U3ZrN4Se2 (P-3m1)
functional: r2SCAN
formation energy: -1.81 eV/atom